Calculated properties

CaAu2ZrS4 (space group Pc) was studied in PBEsol, where its density equals 6.157 g/cm³, its mean distance to the nearest neighbour equals 2.393 Å, its lattice constant a equals 6.991 Å, its lattice constant b equals 7.953 Å, its lattice constant c equals 6.424 Å and its β of the conventional cell equals 99.27 °.
Cu3PS4 (space group P21) was studied in PBEsol, where its formation energy equals -0.21 eV/atom.
K2Fe2Ge2O7 (space group Cm) was studied in PBE+U, where its formation energy equals -1.95 eV/atom.
Within PET-OMAD-S (machine-learned potential), ReMoO6 (space group P4mm) is found to have an elastic constant C44 of 67.32 GPa, a Poisson's ratio (Hill average) of 0.288, a longitudinal speed of sound in a polycrystal of 7.942 km/s, a transverse speed of sound in a polycrystal of 4.332 km/s and an elastic Debye temperature of 605.7 K.
Within MACE-MPA-0 (machine-learned potential), In2GaP3 (space group P3m1) is found to have an elastic constant C44 of 27.70 GPa, a Poisson's ratio (Hill average) of 0.303, a Vickers hardness (empirical estimate) of 4.684 GPa, a longitudinal speed of sound in a polycrystal of 5.014 km/s, a transverse speed of sound in a polycrystal of 2.664 km/s and an elastic Debye temperature of 303.8 K.
ordered Si0.5Ge0.5 (space group Pmm2) (+2.4% biaxial strain in the (001) plane) was studied in PET-OMat-S (machine-learned potential), where its lowest optical phonon at the zone centre (negative if imaginary) equals 97.86 cm⁻¹.
NaLaZr2O6 (space group Fm-3m) was studied in PBE, where its calculated smallest direct gap equals 2.535 eV.
Within BLYP, Lu2GeSiO7 (space group Pm) (remark: doubtful: it includes the strain energy of another functional's geometry) is found to have a formation energy of -2.99 eV/atom.